crystal & symmetry & case & method & remark & result \\
\hline
NbRhAg2 & P4/mmm & on the lattice of NbRhCo2 & PBEsol & - & D(E) averaged from about 0.2 eV below to about 0.2 eV above E$_F$ 1.002 states/eV per atom; average electron speed at the Fermi level 3.236 10⁵ m/s; second-order elastic constant C$_{11}$ 658.2 GPa; second-order elastic constant C$_{12}$ 381.1 GPa; second-order elastic constant C$_{13}$ 523.4 GPa; second-order elastic constant C$_{33}$ 602.2 GPa \\
MoPt2Zn & P4/mmm & on the lattice of MoRh2Zn & r2SCAN & - & D(E) averaged from about 0.2 eV below to about 0.2 eV above E$_F$ 0.590 states/eV per atom; average electron speed at the Fermi level 4.270 10⁵ m/s \\
V$_3$Ag & Cmmm, No. 65 & lattice fixed to that of V$_3$Zn & SCAN & - & D(E) averaged from about 0.2 eV below to about 0.2 eV above E$_F$ 0.852 states/eV per atom; average electron speed at the Fermi level 3.377 10⁵ m/s \\
In$_3$Sn & Pmmn, No. 59 & - & rev-vdW-DF2 & doubtful & D(E) averaged from about 0.2 eV below to about 0.2 eV above E$_F$ 0.449 states/eV per atom \\
ordered BiSe$_{0.5}$S$_{0.5}$ & R3m, No. 160 & - & PBEsol & - & D(E) averaged from about 0.2 eV below to about 0.2 eV above E$_F$ 0.387 states/eV per atom; average electron speed at the Fermi level 7.150 10⁵ m/s \\
YPt$_3$P & P4mm, No. 99 & - & HSE06 & - & D(E) averaged from about 0.2 eV below to about 0.2 eV above E$_F$ 0.329 states/eV per atom; Hill shear modulus 78.69 GPa; VRH Young's modulus 206.6 GPa; second-order elastic constant C$_{11}$ 260.4 GPa; second-order elastic constant C$_{12}$ 145.2 GPa; second-order elastic constant C$_{13}$ 129.0 GPa \\
NiSi & P6$_3$/mmc, No. 194 & - & PBEsol & - & D(E) averaged from about 0.2 eV below to about 0.2 eV above E$_F$ 0.481 states/eV per atom; average electron speed at the Fermi level 7.092 10⁵ m/s; energy relative to the Pnma phase 553.0 meV/atom \\
Nb2CuAl & I4/mmm & - & r2SCAN & - & D(E) averaged from about 0.2 eV below to about 0.2 eV above E$_F$ 0.490 states/eV per atom; average electron speed at the Fermi level 5.065 10⁵ m/s; Drude plasma energy ħω_p averaged over directions 5.350 eV; bare in-plane plasma frequency ω$_p$,ab 6.201 eV; c-axis Drude plasma frequency 2.994 eV; direction-averaged ρλ 10.80 10⁻¹⁶ Ω m² \\
Ga$_2$NP & P3m1, No. 156 & - & LDA & doubtful: the average over energy may be far from the value at the Fermi level itself, and can even change the other way & D(E) averaged from about 0.2 eV below to about 0.2 eV above E$_F$ 0.084 states/eV per atom \\
NbB$_2$ & R-3m, No. 166 & - & WC & - & D(E) averaged from about 0.2 eV below to about 0.2 eV above E$_F$ 0.542 states/eV per atom; average electron speed at the Fermi level 4.615 10⁵ m/s \\
Au5Ni & P4/mmm & - & AM05 & - & D(E) averaged from about 0.2 eV below to about 0.2 eV above E$_F$ 0.451 states/eV per atom \\
ZrNb3C3 & R3m & at 4.5 GPa & HSE06 & doubtful: the average over energy may be far from the value at the Fermi level itself, and can even change the other way & D(E) averaged from about 0.2 eV below to about 0.2 eV above E$_F$ 0.562 states/eV per atom \\
BAl3P3Sb & Pmm2 & - & LDA & - & D(E) averaged from about 0.2 eV below to about 0.2 eV above E$_F$ 0.122 states/eV per atom \\
VGeW & I4mm, No. 107 & - & r2SCAN & - & D(E) averaged from about 0.2 eV below to about 0.2 eV above E$_F$ 0.923 states/eV per atom; average electron speed at the Fermi level 3.662 10⁵ m/s \\
anti-CdI2-type Ti$_2$O & - & uniaxial ε_[1-100] = +2%, ε$_⊥$ = 0 & r2SCAN & - & D(E) averaged from about 0.2 eV below to about 0.2 eV above E$_F$ 0.329 states/eV per atom; average electron speed at the Fermi level 4.164 10⁵ m/s; strain-induced change in total energy 5.240 meV/atom; uniaxial stress (tension positive) 6.803 GPa \\
TiAlC$_2$ & P4/mmm, No. 123 & lattice fixed to that of HfAlC$_2$ & HSE06 & - & D(E) averaged from about 0.2 eV below to about 0.2 eV above E$_F$ 0.407 states/eV per atom; average electron speed at the Fermi level 5.709 10⁵ m/s \\
BaLaZr2O6 & P4/mmm & on the lattice of BaLaTi2O6 & r2SCAN & - & D(E) averaged from about 0.2 eV below to about 0.2 eV above E$_F$ 0.294 states/eV per atom \\
ScInOSe$_2$ & P4/nmm, No. 129 & - & r²SCAN+D3(BJ)-ATM & - & D(E) averaged from about 0.2 eV below to about 0.2 eV above E$_F$ 0.277 states/eV per atom \\
ordered TiSi$_{0.5}$Sn$_{0.5}$ & I-4m2, No. 119 & lattice fixed to that of Ti$_2$AlSn & r2SCAN & - & D(E) averaged from about 0.2 eV below to about 0.2 eV above E$_F$ 0.815 states/eV per atom; average electron speed at the Fermi level 3.067 10⁵ m/s; Drude plasma energy ħω_p averaged over directions 3.901 eV; bare in-plane plasma frequency ω$_p$,ab 3.668 eV; c-axis Drude plasma frequency 4.328 eV; direction-averaged ρλ 13.17 10⁻¹⁶ Ω m² \\
Ti$_5$W & P-1, No. 2 & - & PBEsol & - & D(E) averaged from about 0.2 eV below to about 0.2 eV above E$_F$ 1.336 states/eV per atom \\
Mg$_2$ZnAl & P6$_3$/mmc, No. 194 & - & r²SCAN+SOC & - & D(E) averaged from about 0.2 eV below to about 0.2 eV above E$_F$ 0.327 states/eV per atom \\
WMoRh2 & P4/mmm & - & r2SCAN & - & D(E) averaged from about 0.2 eV below to about 0.2 eV above E$_F$ 0.459 states/eV per atom; average electron speed at the Fermi level 7.365 10⁵ m/s; Hill shear modulus 160.4 GPa; VRH Young's modulus 408.9 GPa; second-order elastic constant C$_{11}$ 613.8 GPa; second-order elastic constant C$_{12}$ 96.94 GPa \\
La$_2$TiNbGe$_2$ & P-4m2, No. 115 & - & PBEsol & - & D(E) averaged from about 0.2 eV below to about 0.2 eV above E$_F$ 1.053 states/eV per atom \\
ScRh$_2$NiB & P4/mmm, No. 123 & - & PBEsol & - & D(E) averaged from about 0.2 eV below to about 0.2 eV above E$_F$ 0.062 states/eV per atom; Hill shear modulus 95.85 GPa; VRH Young's modulus 249.1 GPa; second-order elastic constant C$_{11}$ 411.2 GPa; second-order elastic constant C$_{12}$ 124.6 GPa; second-order elastic constant C$_{13}$ 107.0 GPa \\